DFT results

Calculations on La3YO (Pm-3m, cubic) (at p = 2 GPa) with MACE-MPA-0 (machine-learned potential) yield an atomic volume of 27.0 Å³ per atom.
Calculations on MoS3 (molybdenum trisulfide) (Imma, orthorhombic) ((001)-plane biaxial strain: -1%) with r2SCAN yield an atomic volume of 19.2 Å³ per atom.
With PBEsol, we obtain for WRuAg2 (I-4m2, tetragonal) an atomic volume of 15.2 Å³ per atom.
Calculations on ThOHBr (R-3m, rhombohedral) with r2SCAN+D4 yield an atomic volume of 18.1 Å³ per atom.